crystal & case & method & remark & pre-exponential factor at 300 °C [s⁻¹] \\
\hline
inward migration of P at the CoSi2(111) surface with Si termination & θ_P = 2.0 atoms/nm², lowest surface minimum → lowest subsurface minimum ≤ 2.58 Å deep & rev-vdW-DF2 & not checked against measurements; the thin clean slab is slightly more stable with its upper planes slid; the saddle leads to a state with a displaced host atom & 2.4e+12 \\